ZnO (P63mc) with As on 6.25% of the Zn sites (2.6×10²¹ cm⁻³), periodic array of neutral dopants, at the undoped r2SCAN lattice, site symmetry m, no spin-orbit coupling; TASK on r²SCAN geometries (remark: not checked against measurements; the Fermi level is uncertain); Fermi level above the conduction band edge: 1.183 eV
anatase TiO2 (I41/amd) with Cl on 0.781% of the O sites (4.6×10²⁰ cm⁻³), periodic array of neutral dopants, at the undoped r2SCAN lattice, site symmetry m, no spin-orbit coupling; r2SCAN meta-GGA (remark: not checked against measurements; another form is close in energy, and other methods may prefer it); Fermi level above the conduction band edge (undoped host with as many electrons in rigid bands): 0.213 eV; density of states at the Fermi level (undoped host with as many electrons in rigid bands): 3.6e+21 per eV per cm³